DFT results

A neutral Hg vacancy in LiHg₂InTe₄ (space group I4̄, #82) (Hg-rich) was studied in r2SCAN+rVV10, where its defect formation energy equals 1.80 eV.

LiFeSb2O7 (space group Pnna) was studied in r2SCAN+U, where its atomic volume equals 10.9 Å3/atom.